DFT results

Q: What does r²SCAN give for PaCuPO (P4/nmm)?
A: The field gradient Vzz (Cu) is -0.59 ×10²¹ V/m², the field gradient's asymmetry (Cu) is 0.00, the quadrupole coupling size (Cu) is 3.14 MHz, the highest NQR line (Cu) is 1.57 MHz, the field gradient Vzz (P) is 1.42 ×10²¹ V/m² and the field gradient's asymmetry (P) is 0.00.

Q: What does r2SCAN+rVV10 give for H2IRb3 (P-3m1)?
A: The field gradient Vzz (H) is -0.023 ×10²¹ V/m², the field gradient's asymmetry (H) is 0.00, the quadrupole coupling size (H) is 0.0016 MHz, the highest NQR line (H) is 0.0012 MHz, the field gradient Vzz (I) is 9.89 ×10²¹ V/m² and the field gradient's asymmetry (I) is 0.00.

Task: estimate the r²SCAN result for CaCuSe3Y (Cmcm).
Answer: field gradient Vzz (Cu) 1.13 ×10²¹ V/m², field gradient's asymmetry (Cu) 0.38, quadrupole coupling size (Cu) 6.02 MHz and highest NQR line (Cu) 3.08 MHz

Q: What does r²SCAN give for Ba2NiPt3Sn4 (P-4m2)?
A: The field gradient Vzz (Ba) is 2.77 ×10²¹ V/m², the field gradient's asymmetry (Ba) is 0.35, the quadrupole coupling size (Ba) is 15.8 MHz, the highest NQR line (Ba) is 8.05 MHz, the field gradient Vzz (Ni) is 0.41 ×10²¹ V/m² and the field gradient's asymmetry (Ni) is 0.00.